Crystal; Space group; Theory; Relative contribution of phonon coherences to the lattice thermal conductivity at room temperature (BTE, r2SCAN+U) [%]; Average phonon linewidth-to-frequency ratio at room temperature from the Boltzmann transport equation with r2SCAN+U [%]
Cd₆MnO₈; Fm3̄m; Boltzmann equation in r2SCAN+U; 7.00; 3.60